Crystal, Space group, Method, Remark, Average DOS within approximately ±0.2 eV of the Fermi level [states/eV per atom]
Pd₃Cu, No. 139, GGA-PBEsol, "doubtful: the average over energy may be far from the value at the Fermi level itself, and can even change the other way", 1.363